Relaxed structures from a DFT study of Ni on In's site at the P core of the 30° Shockley partial in InP (F-43m)

They can include metastable forms and reference structures, such as a clean host or a free molecule. Learned potentials proposed many of the starting structures, and made any amorphous part.

The defect in the dipole's cell (In287NiP288, charge +1, net moment 2 μB), relaxed in r2SCAN:
576
Lattice="22.3452 -20.4671 0.9988 21.172 20.4671 -0.9253 0 0 16.707" pbc="T T T"
P 13.01 9.776 -0.404
P 27.521 9.788 -0.253
In 15.437 10.62 -0.279
In 29.913 10.671 -0.335
P 15.472 13.189 -0.261
P 17.895 6.382 -0.226
P 25.144 6.377 -0.189
In 20.312 7.225 -0.188
In 27.542 7.239 -0.245
P 20.293 9.781 -0.208
In 22.707 10.632 -0.2
P 22.719 13.188 -0.166
In 17.901 14.035 -0.181
In 25.129 14.045 -0.192
P 22.808 2.965 -0.101
In 25.206 3.825 -0.123
P 17.976 16.598 -0.095
P 25.197 16.596 -0.108
In 20.409 17.463 -0.069
In 15.837 0.427 0.041
In 22.935 0.412 0.035
P 13.507 -0.494 0.145
P 18.284 -3.832 0.21
In 20.689 -2.988 0.174
In 27.991 -2.997 0.25
In 13.434 -3.055 0.323
P 30.528 -7.242 0.397
P 32.973 -3.759 0.386
In 11.159 -6.433 0.532
In 32.948 -6.353 0.491
P 8.748 -7.266 0.629
P 11.072 -3.925 0.719
In 6.451 -3.024 0.789
In 35.419 -2.973 0.828
P 6.41 -0.453 0.872
In 4.083 0.456 0.989
P 42.948 -0.441 1.081
In 40.558 0.427 1.137
P 35.648 -0.419 1.232
P 4.415 2.995 1.239
In 6.875 3.804 1.31
P 6.926 6.369 1.422
In 35.962 3.924 1.5
P 35.976 6.46 1.549
P 9.965 -0.883 1.623
In 9.362 7.187 1.616
P 11.866 2.87 1.714
P 33.549 3.152 1.718
In 31.142 7.301 1.706
P 31.134 9.836 1.731
In 11.797 10.65 1.666
In 14.275 3.786 1.843
P 14.237 6.355 1.763
P 28.762 6.395 1.835
P 16.655 9.776 1.819
In 26.333 10.665 1.842
In 28.802 3.845 1.902
P 21.531 6.38 1.907
In 16.659 7.211 1.85
In 23.939 7.237 1.899
P 23.925 9.794 1.884
In 19.076 10.625 1.877
P 19.1 13.186 1.91
P 26.358 13.221 1.874
In 21.52 14.041 1.928
P 19.183 2.973 1.957
P 26.421 2.966 1.969
In 21.592 3.824 1.976
P 21.587 16.599 2.015
In 24.01 17.457 1.989
P 31.311 -0.457 2.077
P 24.176 -0.447 2.122
In 12.158 0.332 2.136
In 19.34 0.422 2.141
In 26.566 0.415 2.095
In 33.547 0.674 2.139
In 21.949 -16.621 2.237
P 16.943 -0.431 2.188
P 19.533 -17.484 2.279
P 22.009 -14.063 2.328
In 24.429 -13.216 2.337
In 21.992 -6.394 2.341
P 21.923 -3.839 2.267
In 17.072 -2.985 2.299
In 24.334 -3 2.278
In 17.214 -13.176 2.389
P 24.447 -10.655 2.371
P 17.203 -10.629 2.422
In 19.613 -9.787 2.373
In 26.869 -9.818 2.418
P 26.858 -7.254 2.389
P 19.582 -7.235 2.358
P 14.683 -3.843 2.407
P 29.237 -3.844 2.37
In 31.661 -2.994 2.424
In 14.739 -6.392 2.45
In 29.279 -6.412 2.466
Ni 10.018 -2.99 2.533
P 31.729 -10.699 2.563
In 12.371 -9.791 2.563
P 12.348 -7.254 2.616
P 34.167 -7.234 2.604
In 7.588 -6.328 2.719
P 7.854 -3.79 2.747
In 36.604 -6.421 2.818
In 7.909 0.353 2.788
P 36.666 -3.851 2.899
In 39.119 -3.02 2.999
P 2.972 -0.446 3.088
In 0.59 0.43 3.143
P 39.365 -0.464 3.215
In 37.004 0.416 3.293
P 8.15 2.886 3.371
P 37.116 2.98 3.551
In 10.59 3.707 3.74
P 10.588 6.296 3.726
In 34.778 7.291 3.657
In 32.342 4.007 3.813
P 32.349 6.521 3.798
In 13.002 7.196 3.832
P 13.01 9.775 3.773
In 29.926 10.671 3.83
In 27.55 7.248 3.925
P 27.528 9.797 3.921
In 15.435 10.624 3.898
P 15.463 13.193 3.918
P 15.518 2.956 3.968
P 30.017 2.982 3.983
In 17.941 3.808 4.027
P 17.887 6.368 3.95
P 25.152 6.379 3.985
In 20.305 7.22 3.987
P 20.293 9.779 3.966
In 22.708 10.637 3.971
P 22.732 13.195 4.005
In 17.892 14.033 3.999
In 25.146 14.061 3.965
P 25.253 16.618 4.034
P 22.814 2.967 4.072
In 25.209 3.826 4.051
P 17.957 16.595 4.094
In 20.386 17.456 4.11
P 27.734 -0.462 4.22
P 20.585 -0.44 4.215
In 15.632 0.406 4.232
In 22.976 0.416 4.205
In 30.094 0.422 4.16
P 23.135 -17.479 4.324
In 25.563 -16.623 4.333
In 20.706 -2.992 4.35
In 18.347 -16.612 4.38
P 25.631 -14.063 4.43
In 20.808 -13.203 4.423
P 23.207 -7.245 4.437
In 18.371 -6.392 4.449
P 25.562 -3.852 4.386
P 18.306 -3.84 4.378
In 13.364 -3.019 4.445
In 27.979 -3.01 4.432
P 13.202 -0.455 4.358
P 18.395 -14.056 4.464
In 28.06 -13.226 4.499
P 28.091 -10.66 4.518
P 20.814 -10.646 4.46
In 16.001 -9.787 4.523
In 23.23 -9.803 4.456
P 15.971 -7.242 4.518
In 25.626 -6.411 4.466
P 10.92 -3.74 4.514
P 13.599 -10.643 4.617
In 30.519 -9.818 4.632
P 30.53 -7.239 4.574
P 32.986 -3.761 4.563
In 32.952 -6.355 4.667
In 11.1 -6.302 4.664
P 8.737 -7.256 4.792
In 6.536 -3.032 4.821
In 35.447 -3.008 4.99
P 6.749 -0.455 4.975
In 4.315 0.41 5.116
P 42.881 -0.448 5.274
In 40.503 0.432 5.346
In 33.549 0.667 5.325
P 35.788 -0.467 5.384
P 4.454 2.97 5.401
In 6.9 3.789 5.449
P 6.938 6.359 5.58
In 35.975 3.922 5.654
P 35.979 6.458 5.732
In 9.368 7.187 5.783
In 11.798 10.652 5.841
P 11.841 2.876 5.921
P 33.57 3.129 5.857
P 14.232 6.351 5.945
In 31.137 7.306 5.907
P 31.13 9.84 5.912
In 14.268 3.782 6.031
P 28.757 6.398 6.011
In 16.657 7.208 6.025
P 16.655 9.773 5.993
In 26.311 10.628 6.016
P 19.185 2.969 6.128
P 26.416 2.966 6.147
In 21.593 3.818 6.149
In 28.796 3.849 6.056
P 21.525 6.372 6.08
In 23.933 7.223 6.071
P 23.905 9.775 6.058
In 19.078 10.622 6.051
P 19.106 13.184 6.081
P 26.305 13.176 6.053
In 21.525 14.042 6.096
In 24.027 17.471 6.128
P 31.437 -0.412 6.226
P 21.602 16.601 6.174
P 16.959 -0.441 6.277
P 24.161 -0.449 6.319
In 19.351 0.418 6.271
In 26.548 0.415 6.302
In 21.938 -16.616 6.418
In 17.063 -2.994 6.442
P 19.52 -17.48 6.461
P 22.003 -14.058 6.506
In 24.422 -13.205 6.515
P 24.446 -10.646 6.547
P 19.579 -7.234 6.542
In 21.99 -6.396 6.523
P 14.667 -3.856 6.504
P 21.92 -3.84 6.452
P 29.253 -3.831 6.544
In 24.331 -3.001 6.46
In 17.216 -13.176 6.566
P 17.203 -10.629 6.607
In 19.613 -9.787 6.554
In 26.87 -9.81 6.598
P 26.864 -7.246 6.566
In 14.744 -6.404 6.602
In 29.287 -6.401 6.643
In 31.676 -2.958 6.591
In 12.094 0.382 6.551
P 31.731 -10.699 6.737
In 12.371 -9.803 6.696
P 12.347 -7.264 6.687
P 34.166 -7.233 6.783
In 9.958 -3.141 6.836
In 7.537 -6.446 6.897
In 36.601 -6.415 7.003
P 7.541 -3.906 6.978
P 36.652 -3.844 7.098
In 39.1 -3.004 7.185
P 3.011 -0.431 7.171
In 7.695 0.422 7.206
In 0.62 0.43 7.26
P 39.284 -0.442 7.421
In 36.908 0.479 7.53
P 8.097 2.947 7.574
P 9.936 -0.664 7.722
P 37.099 3.021 7.74
In 34.766 7.304 7.833
In 10.564 3.729 7.938
P 10.578 6.312 7.905
P 13.011 9.78 7.949
In 32.35 3.914 7.969
P 32.362 6.457 7.967
In 12.998 7.202 8.01
In 29.909 10.649 8.012
P 15.555 2.97 8.142
P 17.896 6.384 8.126
In 27.54 7.23 8.106
P 20.288 9.779 8.144
P 27.514 9.778 8.099
In 15.439 10.622 8.072
P 15.473 13.191 8.091
In 25.115 14.034 8.149
P 29.999 3.002 8.153
In 17.964 3.83 8.2
In 25.204 3.82 8.229
P 25.141 6.372 8.164
In 20.313 7.224 8.164
In 22.701 10.627 8.15
P 22.706 13.183 8.185
In 17.902 14.036 8.17
P 25.142 16.588 8.227
In 30.183 0.466 8.286
P 22.806 2.962 8.251
P 17.977 16.599 8.255
In 20.411 17.464 8.276
P 20.532 -0.436 8.397
P 27.805 -0.445 8.382
In 15.853 0.434 8.387
In 22.933 0.409 8.388
P 23.146 -17.481 8.488
In 25.575 -16.624 8.487
P 18.275 -3.831 8.55
In 20.684 -2.989 8.523
P 13.519 -0.487 8.486
In 18.345 -16.607 8.564
P 18.394 -14.052 8.645
P 25.636 -14.065 8.594
In 20.808 -13.201 8.603
P 20.818 -10.644 8.638
In 23.233 -9.8 8.635
P 23.213 -7.242 8.615
In 18.356 -6.385 8.626
In 25.631 -6.404 8.643
P 25.573 -3.844 8.562
In 13.541 -3.044 8.639
In 27.989 -2.998 8.604
In 28.068 -13.238 8.662
P 28.093 -10.668 8.691
In 15.984 -9.783 8.7
P 15.949 -7.232 8.696
P 32.974 -3.759 8.74
P 13.572 -10.616 8.795
In 30.519 -9.822 8.806
P 30.529 -7.242 8.751
In 11.181 -6.562 8.836
In 32.949 -6.352 8.844
P 11.219 -4.052 8.826
P 8.741 -7.284 8.972
In 6.364 -3.014 9.069
In 35.42 -2.973 9.182
P 6.4 -0.45 9.21
In 4.07 0.459 9.332
P 42.949 -0.441 9.431
In 40.559 0.426 9.489
P 35.648 -0.418 9.586
P 4.413 2.995 9.59
In 6.869 3.818 9.65
P 6.925 6.378 9.771
In 35.961 3.929 9.857
P 35.972 6.467 9.909
P 9.978 -0.651 9.967
In 9.364 7.19 9.969
In 11.799 10.652 10.019
P 11.893 2.912 10.069
P 33.548 3.154 10.073
P 14.246 6.376 10.117
In 31.141 7.297 10.06
P 31.133 9.834 10.085
In 14.3 3.815 10.198
P 28.76 6.393 10.189
In 16.668 7.222 10.204
P 16.657 9.783 10.173
P 23.907 9.778 10.237
In 19.078 10.628 10.231
In 26.313 10.631 10.195
P 26.31 13.182 10.226
P 19.183 2.972 10.311
P 26.419 2.965 10.323
In 21.591 3.819 10.33
In 28.801 3.843 10.256
P 21.525 6.373 10.261
In 23.933 7.224 10.253
P 19.098 13.189 10.263
In 21.517 14.041 10.282
In 23.992 17.464 10.342
P 31.311 -0.456 10.431
In 26.565 0.414 10.449
P 21.575 16.599 10.368
P 16.946 -0.43 10.54
P 24.173 -0.448 10.476
In 12.243 0.397 10.49
In 19.343 0.422 10.494
In 33.547 0.676 10.494
P 19.533 -17.484 10.632
In 21.949 -16.62 10.588
P 21.915 -3.838 10.62
In 24.328 -3.001 10.632
P 22.009 -14.063 10.681
In 17.212 -13.173 10.744
In 24.429 -13.215 10.688
P 24.447 -10.655 10.723
In 19.61 -9.785 10.727
P 26.858 -7.253 10.742
P 19.577 -7.232 10.712
In 21.989 -6.393 10.695
P 29.237 -3.844 10.723
In 17.092 -2.983 10.653
P 17.199 -10.626 10.779
In 26.869 -9.817 10.77
In 14.748 -6.399 10.801
In 29.279 -6.412 10.819
P 14.701 -3.846 10.761
In 9.968 -3.113 10.824
In 31.661 -2.993 10.778
P 31.73 -10.697 10.917
In 12.375 -9.806 10.921
P 12.354 -7.264 10.967
P 34.169 -7.233 10.958
In 7.541 -6.437 11.069
P 7.562 -3.888 11.118
In 7.831 0.416 11.143
In 36.606 -6.42 11.171
P 36.67 -3.851 11.253
In 39.125 -3.02 11.353
P 2.973 -0.442 11.44
In 0.587 0.431 11.495
P 39.366 -0.464 11.568
In 37.005 0.416 11.646
P 8.14 2.919 11.724
P 37.117 2.981 11.904
In 34.774 7.304 12.019
In 10.598 3.711 12.1
P 10.587 6.3 12.08
P 13.01 9.778 12.128
In 32.342 4.01 12.168
P 32.348 6.525 12.154
In 13.003 7.2 12.189
In 29.927 10.664 12.188
P 15.525 2.964 12.324
P 30.018 2.984 12.337
P 17.888 6.371 12.305
P 25.152 6.377 12.34
In 20.306 7.22 12.342
In 27.55 7.245 12.281
P 20.29 9.779 12.321
P 27.527 9.794 12.275
In 15.436 10.626 12.253
In 22.704 10.633 12.328
P 15.464 13.195 12.273
In 25.136 14.052 12.331
P 22.814 2.966 12.427
In 17.948 3.812 12.383
In 25.209 3.824 12.406
P 22.723 13.192 12.361
In 17.894 14.034 12.356
P 25.201 16.612 12.404
In 30.094 0.423 12.514
P 17.961 16.595 12.45
In 20.392 17.457 12.473
P 27.734 -0.461 12.574
P 20.583 -0.44 12.57
In 15.651 0.416 12.591
In 22.975 0.415 12.559
P 23.133 -17.479 12.676
In 18.348 -16.612 12.733
In 25.559 -16.62 12.684
P 25.561 -3.852 12.738
P 18.299 -3.836 12.746
In 20.703 -2.992 12.708
P 13.217 -0.441 12.719
P 18.395 -14.056 12.818
P 25.63 -14.062 12.782
In 20.809 -13.203 12.776
P 20.814 -10.645 12.812
In 23.231 -9.802 12.809
P 23.206 -7.244 12.79
In 18.37 -6.388 12.806
In 25.625 -6.411 12.82
In 13.463 -2.995 12.833
In 27.977 -3.009 12.785
In 28.058 -13.222 12.851
P 28.091 -10.657 12.871
In 15.998 -9.784 12.881
P 15.967 -7.237 12.879
P 30.531 -7.238 12.927
P 32.987 -3.761 12.916
P 13.592 -10.626 12.991
In 30.52 -9.817 12.985
In 32.953 -6.355 13.021
In 11.116 -6.348 13.032
P 11.048 -3.768 13.052
P 8.736 -7.258 13.151
In 6.449 -3.003 13.254
In 35.449 -3.008 13.343
P 6.739 -0.442 13.339
In 4.299 0.419 13.478
P 42.885 -0.448 13.63
P 35.788 -0.467 13.737
In 40.505 0.431 13.7
In 33.55 0.668 13.678
P 4.447 2.976 13.755
In 6.889 3.803 13.809
P 6.935 6.369 13.934
In 35.976 3.923 14.006
P 35.98 6.46 14.086
In 9.368 7.189 14.14
P 33.57 3.13 14.211
In 11.798 10.653 14.197
P 11.841 2.875 14.277
P 14.232 6.352 14.299
In 31.139 7.314 14.264
P 16.655 9.774 14.348
P 31.13 9.849 14.273
In 14.268 3.783 14.387
In 28.797 3.852 14.411
P 21.526 6.373 14.435
P 28.759 6.402 14.367
In 16.657 7.209 14.38
In 23.934 7.224 14.426
P 23.907 9.777 14.413
In 19.078 10.623 14.407
In 26.313 10.63 14.373
P 19.107 13.184 14.438
P 26.308 13.178 14.411
P 19.186 2.97 14.485
P 26.417 2.968 14.502
In 21.593 3.819 14.505
In 21.527 14.043 14.458
P 21.604 16.602 14.541
In 24.03 17.471 14.521
P 16.959 -0.439 14.64
P 31.437 -0.411 14.58
In 19.352 0.419 14.629
P 24.162 -0.448 14.674
In 26.548 0.417 14.656
P 19.521 -17.48 14.814
In 21.939 -16.616 14.772
P 21.921 -3.84 14.808
In 17.064 -2.991 14.824
In 24.332 -3.001 14.814
P 22.005 -14.059 14.859
In 17.217 -13.175 14.92
In 24.423 -13.205 14.869
P 24.447 -10.646 14.9
In 19.614 -9.787 14.907
P 19.579 -7.234 14.897
P 26.864 -7.246 14.919
In 21.991 -6.395 14.877
P 14.666 -3.846 14.919
P 29.254 -3.83 14.896
In 31.677 -2.958 14.943
In 12.092 0.383 14.92
P 17.203 -10.628 14.962
In 26.871 -9.811 14.952
In 14.743 -6.394 14.964
In 29.287 -6.401 14.996
P 31.731 -10.698 15.091
In 12.363 -9.769 15.075
P 12.336 -7.221 15.095
P 34.166 -7.232 15.137
In 7.54 -6.443 15.267
P 7.536 -3.904 15.34
In 9.945 -3.118 15.32
In 36.601 -6.415 15.358
P 36.653 -3.844 15.452
In 39.101 -3.004 15.54
P 3.012 -0.43 15.537
In 0.62 0.43 15.619
In 7.691 0.429 15.581
P 39.286 -0.443 15.775
In 36.91 0.477 15.882
P 8.089 2.955 15.924
P 9.934 -0.638 16.085
P 37.101 3.019 16.091
In 34.766 7.308 16.186
In 10.558 3.723 16.295
In 32.351 3.916 16.322
P 10.576 6.308 16.26
P 32.362 6.458 16.321
In 12.996 7.198 16.366
P 15.549 2.964 16.497
P 30 3.003 16.507
In 30.183 0.467 16.639
In 17.958 3.828 16.556
P 27.806 -0.444 16.735
P 23.145 -17.48 16.844
In 25.574 -16.623 16.847
P 20.534 -0.435 16.753
In 18.347 -16.608 16.917
P 25.635 -14.064 16.949
P 25.575 -3.844 16.915
P 18.397 -14.054 16.997
In 20.81 -13.202 16.956
In 28.068 -13.24 17.023
P 28.093 -10.669 17.046
P 20.82 -10.646 16.99
In 23.235 -9.801 16.988
P 23.215 -7.243 16.968
In 18.355 -6.387 16.982
In 25.632 -6.404 16.996
In 15.986 -9.779 17.055
P 15.949 -7.23 17.055
P 13.573 -10.613 17.152
In 30.519 -9.822 17.161
